{"compound": "α-quartz SiO2(10-10) with 7.6 vicinal OH/nm²", "system": "C atom (bonded to 3 H and Al; C-Al 1.95 Å) of intact adsorbed AlMe2Cl, coverage 0.76 per nm²", "method": "PBEsol ΔSCF on r2SCAN+rVV10 geometries", "remark": "not checked against measurements", "C 1s CLS (reference: C bonded to 3 H and Al in AlMe2Cl gas) [eV]": -1.31}
{"compound": "monoclinic HfO2(-111) fluorinated to 18.3 F atoms/nm²", "system": "C atom (bonded to 3 H and C) of intact adsorbed EtCOOH, coverage 0.76 per nm²", "method": "HSE06 ΔSCF on r2SCAN+rVV10 geometries", "remark": "not checked against measurements; the surface is metastable, as it has a lower form; a bond of the surface opens", "C 1s chemical shift relative to C bonded to 3 H and C in gas-phase EtCOOH [eV]": 0.07}
{"compound": "SiO2/4H-SiC structure (polar faces) after nitridation", "system": "C atom (bonded to 1 H at 1.11 Å and 3 Si at 1.87 to 1.93 Å; bonded to the added H; 0.9 Å into the 4H-SiC from the interface at the Si face (0001) of 4H-SiC) at interstitial H (charge +1; 2.0 Å into the 4H-SiC from the interface at the Si face (0001) of 4H-SiC) in a stack", "method": "HSE06 ΔSCF", "remark": "atoms' shifts narrowly missed their lab check; one small model of the interface", "C 1s binding energy minus its average over interior sites of the 4H-SiC without the defect [eV]": 1.15}